Computed values

Q: What does r²SCAN give for Nb substituting for Ti in Hf3TiAl8 (R3m, rhombohedral) (substitution level 1/4)?
A: The density of states within about 0.4 eV of the Fermi energy is 0.387 states/eV per atom.

Q: What does TPSS give for WTi2IrO8 (Cmm2, orthorhombic)?
A: The density of states within about 0.4 eV of the Fermi energy is 0.226 states/eV per atom.

Task: estimate the r²SCAN result for Sr4Ca6Pd3Ir (P1).
Answer: density of states within about 0.4 eV of the Fermi energy 0.477 states/eV per atom and Sr2Ca3Ir2–Sr2Ca3Pd2 mixing energy (C2/m endmembers as reference) -9.948 meV per atom

Q: What does HSE give for Zn substituting for Cu in V4AuCuC2 (P-6m2, hexagonal) (substitution level 1/4)?
A: The density of states within about 0.4 eV of the Fermi energy is 0.465 states/eV per atom.

Q: What does r²SCAN give for a neutral Ti vacancy in TiMn4Sn (F-43m, cubic) (24-atom host supercell) (remark: doubtful)?
A: The density of states within about 0.4 eV of the Fermi energy is 1.108 states/eV per atom, the spin polarization around the Fermi energy is 20.34 %, the total spin moment ms of the cell is 22.74 μ_B and the highest spin moment of any atom is 1.758 μ_B.

Q: What does r²SCAN give for a neutral Ge-on-Te antisite in PdGeTe (P213, cubic) (24-atom host supercell)?
A: The density of states within about 0.4 eV of the Fermi energy is 0.342 states/eV per atom.

Q: What does HSE give for Ga substituting for Sn in Ag3SnSe3 (R-3, rhombohedral) (substitution level 1/4) (remark: doubtful: the cells may differ in a second way, such as a distortion that only some of them made, so their differences needn't come from the stated change)?
A: The density of states within about 0.4 eV of the Fermi energy is 0.158 states/eV per atom.

Task: estimate the r²SCAN result for a neutral Ir self-interstitial in Mg2IrSi2 (P4/mbm, tetragonal) (40-atom host supercell).
Answer: density of states within about 0.4 eV of the Fermi energy 0.195 states/eV per atom

Q: What does HISS give for Rh substituting for Nb in NbIr (P4/mmm, tetragonal) (Rh doping level: 25%)?
A: The density of states within about 0.4 eV of the Fermi energy is 0.370 states/eV per atom.

Q: What does r²SCAN give for Mo substituting for Nb (site 2 of 2) in HfNb2V3N6 (P3m1, trigonal) (substitution level 1/8)?
A: The density of states within about 0.4 eV of the Fermi energy is 0.345 states/eV per atom.

Task: estimate the MGGAC result for Y5ZrSb6 (C2/m, monoclinic).
Answer: density of states within about 0.4 eV of the Fermi energy 0.267 states/eV per atom

Task: estimate the LDA+U+SOC result for Ta substituting for Y in tetragonal YC2 (I4/mmm) (1 in 8).
Answer: density of states within about 0.4 eV of the Fermi energy 0.259 states/eV per atom

Q: What does GGA-PBEsol give for A15 Mo3Ir?
A: The density of states within about 0.4 eV of the Fermi energy is 1.088 states/eV per atom.

Q: What does r²SCAN give for NbIr3 (R-3m, rhombohedral)?
A: The density of states within about 0.4 eV of the Fermi energy is 0.390 states/eV per atom, the G_VRH is 225.7 GPa, the E_VRH is 554.1 GPa, the second-order elastic constant C11 is 665.6 GPa, the second-order elastic constant C12 is 192.2 GPa and the second-order elastic constant C13 is 160.1 GPa.

Q: What does AM05 give for ZrMoSi (Fmmm, orthorhombic)?
A: The density of states within about 0.4 eV of the Fermi energy is 0.596 states/eV per atom.

Q: What does GGA-PBEsol give for Al substituting for Ni (next to 4 Co, 4 Ir and 4 Ni) in MoIrCo3Ni3 (P-4m2) (1 in 12)?
A: The density of states within about 0.4 eV of the Fermi energy is 1.285 states/eV per atom, the spin polarization around the Fermi energy is -13.95 % and the highest spin moment of any atom is 0.884 μ_B.

Q: What does r2SCAN+D3(BJ)-ATM give for Hf2TiTe6 (R-3)?
A: The density of states within about 0.4 eV of the Fermi energy is 0.342 states/eV per atom.

Task: estimate the optB88-vdW result for TaCoSi (Pnma).
Answer: density of states within about 0.4 eV of the Fermi energy 0.463 states/eV per atom

Q: What does GGA-PBEsol give for ZrNi2Al5 (C2/m, monoclinic)?
A: The density of states within about 0.4 eV of the Fermi energy is 0.302 states/eV per atom.

Q: What does r2SCAN+D3(BJ)+SOC give for Ag substituting for Cd in Cd2SnSiAs4 (I-42m, tetragonal) (substitution level 1/8)?
A: The density of states within about 0.4 eV of the Fermi energy is 0.191 states/eV per atom.

Q: What does GGA-PBEsol give for Pd substituting for Pt in RhPt3 (Pm-3m, cubic) (Pd doping level: 16.7%)?
A: The density of states within about 0.4 eV of the Fermi energy is 1.576 states/eV per atom.

Q: What does vdW-DF3-opt1 give for Al substituting for B in AlB2-type YB2 (P6/mmm) (1 in 16)?
A: The density of states within about 0.4 eV of the Fermi energy is 0.356 states/eV per atom.

Task: estimate the vdW-DF-cx result for Ta2W3Al6 (Amm2, orthorhombic).
Answer: density of states within about 0.4 eV of the Fermi energy 0.474 states/eV per atom

Q: What does GGA-PBEsol give for Mg3Zr4 (P63/m)?
A: The density of states within about 0.4 eV of the Fermi energy is 0.883 states/eV per atom, the G_VRH is 36.31 GPa, the E_VRH is 93.24 GPa, the second-order elastic constant C11 is 123.5 GPa, the second-order elastic constant C12 is 51.55 GPa and the second-order elastic constant C13 is 39.43 GPa.

Task: estimate the GGA-PBEsol result for Bi substituting for Ge (4-fold site) in Y2Pd4GaGe3 (C222, orthorhombic) (substitution level 1/9).
Answer: density of states within about 0.4 eV of the Fermi energy 0.556 states/eV per atom

Task: estimate the HSE12s result for a neutral Ca vacancy (site 2 of 2) in Ca3YHf2As6 (C2/m, monoclinic) (36-atom host supercell).
Answer: density of states within about 0.4 eV of the Fermi energy 0.317 states/eV per atom

Q: What does PBEsol+U give for Se substituting for O (site 1 of 3) in gamma-Ti3O5 (C2/c) (1 in 20) (remark: doubtful: the average over energy may be far from the value at the Fermi level itself, and can even change the other way)?
A: The density of states within about 0.4 eV of the Fermi energy is 0.450 states/eV per atom.

Task: estimate the r²SCAN result for TaRh2 (P63/mmc, hexagonal).
Answer: density of states within about 0.4 eV of the Fermi energy 0.726 states/eV per atom

Task: estimate the GGA-PBEsol result for Ni substituting for Co in Rh7Co (Fm-3m, cubic) (substitution level 1/4) (remark: not the ground state).
Answer: density of states within about 0.4 eV of the Fermi energy 1.381 states/eV per atom, spin polarization around the Fermi energy 2.50 %, total spin moment ms of the cell 10.47 μ_B and highest spin moment of any atom 1.857 μ_B

Task: estimate the BEEF-vdW result for Fe2CuAl3 (P4/mmm).
Answer: density of states within about 0.4 eV of the Fermi energy 0.871 states/eV per atom and highest spin moment of any atom 0.000 μ_B

Q: What does HSE give for a neutral Ca vacancy (next to 2 Au and 14 Zn) in Ca3Au2Zn9 (C2/m, monoclinic) (28-atom host supercell)?
A: The density of states within about 0.4 eV of the Fermi energy is 0.331 states/eV per atom.

Task: estimate the r2SCAN+SOC result for Bi substituting for Ge in La3GeS2 (P-3m1, trigonal) (substitution level 1/4).
Answer: density of states within about 0.4 eV of the Fermi energy 0.422 states/eV per atom